When wurtzite BP(10-10) in No. 186 (5.5 Å film) is calculated with LDA, the CBM depth below vacuum is 4.76 eV.
When the (100) surface of In3AsSb2 in I-4m2 (6.8 Å film) is calculated with HSE06, the ionization potential is 4.97 eV.